First-principles data

Calculations on MgCo2B2 (I4/mmm, #139) (ISPIN = 1) with DFT (r2SCAN) yield a shear modulus of 117 GPa and a Young's modulus of 292 GPa.
With DFT (r2SCAN), we obtain for Sr4ZrN4 (P-1) a shear modulus of 30 GPa and a Young's modulus of 80 GPa.